Li3AgLu4Se8 (P-3m1) | DFT-LDA | heat of formation: -1.53 eV/atom